{"formula": "As2Ca2Ra", "sg": "P-3m1, #164", "case": "(10-11) slab, film 11.2 angstroms in thickness", "xc": "HSE06", "mean nearest-neighbour distance [Å]": 3.046, "slab thickness between the outermost nuclei [Å]": 9.444, "shortest interatomic distance [Å]": 2.907}
{"formula": "ordered Ba0.75Sr0.25Ir", "sg": "Pm, #6", "xc": "PBEsol", "atomic volume [Å³ per atom]": 29}